{"formula": "W/o-Hf0.5Zr0.5O2/W stack in short circuit ((001)-oriented Pca2_1 film, (110)-oriented metal)", "case": "8-cation-layer ordered-alloy film, bcc-W electrodes strained to the film lattice, monodomain, sharp interfaces, P relative to cubic fluorite, topmost cation layer fully substituted with Al, 1/2 O vacancies at the top interface per cation in that layer, P pointing toward the top electrode", "xc": "RPBE on r²SCAN+rVV10 geometries", "remark": "not checked against measurements", "out-of-plane electric field in the film (negative if it opposes the polarization) [MV/cm]": -0.5}
{"formula": "an isolated pair of neutral Ne and In atoms", "case": "lowest electronic state found, spin-unrestricted", "xc": "scalar-relativistic LDA", "remark": "unlike r2SCAN's", "net number of unpaired spins (1 Å apart)": 1}
{"formula": "displacement of 2 H2O from aqueous [Sc(H2O)7]³⁺ by one C5H7O2⁻ anion to form [Sc(C5H7O2)(H2O)5]²⁺", "case": "ligand, in any protonation state: acetylacetonate", "xc": "r²SCAN-D4/SMD//B3LYP-D4 with no outer waters", "remark": "the same calculation in ωB97M-V/SMD missed its lab check; the method's mean absolute error on like measurements is 8.8 log units", "log10 of the binding constant at 25 °C": 21.6}
{"formula": "amorphous Al2O3 bearing 7.2 OH groups per square nanometer", "case": "Br atom (no bond to the surface; accepting 3 H bonds from O) of reacted HBr (split into Br (with no bond to the surface) and H (on O)), at a coverage of 0.90/nm²", "xc": "r²SCAN ΔSCF on r²SCAN+rVV10 geometries", "remark": "not checked against measurements; one small patch, and a learned potential made the glass; the surface is metastable, as it has a lower form; other products may be lower", "core-level Br 3d5/2 binding-energy shift (relative to Br bonded to H in gaseous HBr) [eV]": -3.85, "initial-state part of the Br 3d5/2 shift (relative to Br bonded to H in gaseous HBr) [eV]": -1.90, "final-state (screening) part of the Br 3d5/2 shift (relative to Br bonded to H in gaseous HBr) [eV]": -1.95}
{"formula": "gas-phase electron-impact dissociative ionization BH + e⁻ → B⁺ + H + 2e⁻", "xc": "CCSD(T)//ωB97X-D3(BJ)", "remark": "not checked against measurements", "thermochemical threshold energy at 0 K [eV]": 11.73}
{"formula": "c-Si", "case": "complex of Sn at a substitutional site and a vacancy, charge state +1, total spin 1/2, point group close to C2h", "xc": "r²SCAN on HSE06 geometries", "remark": "sensitive to the k-mesh", "net spin on all the Si atoms [electrons]": 1.02, "net spin on all the Sn atoms [electrons]": -0.02}
{"formula": "amorphous InGaZnO4", "case": "O vacancy (charge +1; the missing O was bonded to 1 Ga and 2 Zn; nearest metals Ga at 1.7 Å, Zn at 2.1 Å, Zn at 2.4 Å, Ga at 3.2 Å and Ga at 3.4 Å)", "xc": "HSE06", "remark": "not checked against measurements; a learned potential made the glass; it may ionize in a larger cell", "energy relative to the mean of the two neighbouring charge states (positive if this form is never stable) [eV]": 0.80}
{"formula": "the reaction SiN(CH3)2* → N(CH3)2* + Si* on Si-terminated Mo3Si(110)", "xc": "harmonic transition-state theory on r²SCAN+rVV10//rev-vdW-DF2", "remark": "the same calculation in rev-vdW-DF2 missed its lab check on barriers", "log10 of the forward rate constant in s⁻¹ (200 °C)": 11.2, "log10 of the forward rate constant in s⁻¹ (300 °C)": 11.6, "log10 of the forward rate constant in s⁻¹ (400 °C)": 11.9, "log10 of the backward rate constant in s⁻¹ (300 °C, per site at unit coverages)": 10.5}